First-principles data

Within PBE+D3(BJ), wurtzite zinc selenide is found to have a computed minimum direct energy gap of 1.277 eV. Experimentally, it has a band gap of 2.83 eV (wurtzite, 300 K, direct).
Within DFT (PBE), hexagonal cesium magnesium chloride in P6$_3$/mmc (-0.5% biaxial strain in the (0001) plane) is found to have a harmonic mean of the directional hole effective masses of 2.265 m_e, an energy relative to the unstrained structure of 0.272 meV per atom and a mean in-plane normal stress in the tension-positive convention of -0.155 GPa.
Ti2SiGe in Pmmm (+1.5% shear strain between [010] and [001]) was studied in PBE+SOC, where its D(E) averaged from about 0.2 eV below to about 0.2 eV above E$_F$ equals 0.570 states/eV per atom.
TiSnS$_4$ in P3m1 was studied in PBE+D3(BJ), where its arithmetic mean of the Voigt and Reuss shear moduli equals 23.02 GPa, its aggregate Young's modulus Y (VRH) equals 57.84 GPa, its C$_{11}$ equals 136.4 GPa, its C$_{12}$ equals 32.45 GPa and its C$_{13}$ equals 11.73 GPa.
A nanosheet of Hf$_2$ZrS$_6$ (+1.5% biaxial strain in its plane) was studied in DFT (PBEsol), where its harmonic mean of the directional hole effective masses equals 0.246 m_e, its energy relative to the unstrained structure equals 4.584 meV per atom and its avg. in-plane σ$_{2D}$ (tension > 0) equals 1.368 N/m.
Within DFT (PBEsol), rutile SnO2 in P42/mnm (at 4 GPa) is found to have a harmonic mean of the directional hole effective masses of 1.352 m_e.
NaLiY2S4 in P-1 (P-1 order) was studied in r2SCAN meta-GGA, where its average volume per atom equals 21.4 Å^3/atom.
Within DFT (PBE), ScGa$_5$N$_6$ in Cm (remark: doubtful) is found to have a harmonic mean of the directional hole effective masses of 1.221 m_e.
MnPtAgGe in F$\bar{4}$3m was studied in DFT (PBE), where its D(E) averaged from about 0.2 eV below to about 0.2 eV above E$_F$ equals 0.338 states/eV per atom, its mean magnitude of the group velocity on the Fermi surface equals 6.101 10⁵ m/s, its electron spin polarization in an energy window around E$_F$ equals 1.09 % and its max. atomic spin moment m$_s$ equals 4.172 Bohr magnetons.
TlBi$_2$ in P6/mmm was studied in PW91 (remark: doubtful), where its mean magnitude of the group velocity on the Fermi surface equals 10.01 10⁵ m/s.
A nanosheet of Ge$_2$SbScSe$_5$ (+1% biaxial strain in its plane) was studied in DFT (PBEsol) (remark: doubtful), where its average electron effective mass equals 0.31 m_e.
Within DFT (PBE), ordered PbZr$_{0.5}$Ti$_{0.5}$O$_3$ in Pmm2 (-2.25% biaxial strain in the (100) plane) is found to have a harmonic mean of the directional hole effective masses of 0.709 m_e, an energy relative to the unstrained structure of 8.693 meV per atom and a mean in-plane normal stress in the tension-positive convention of -4.586 GPa.
Within PBE+D3(BJ), ordered Ga$_{0.5}$Al$_{0.5}$As in R3m (-2.4% biaxial strain in the (0001) plane) is found to have a computed E$_{gap}$ of 1.09 eV.
ordered Cs$_{0.5}$Na$_{0.5}$F in R$\bar{3}$m was studied in revPBE (remark: without LO-TO splitting), where its ω$_{max}$(Γ) equals 253 cm-1.
Within PET-MAD-S 1.6 (machine-learned potential), ordered W$_{0.5}$Mo$_{0.5}$P$_{1.5}$As$_{0.5}$ in Cm (remark: without LO-TO splitting) is found to have an ω$_{max}$(Γ) of 452 cm-1.
A nanosheet of ordered SnPtS$_2$Te$_{1.5}$Se$_{0.5}$ (+1.5% uniaxial strain along a shortest lattice vector) was studied in MACE-MPA-0 (machine-learned potential), where its energy relative to the unstrained structure equals 1.598 meV per atom and its in-plane uniaxial stress (+ tensile, − compressive) equals 0.833 N/m.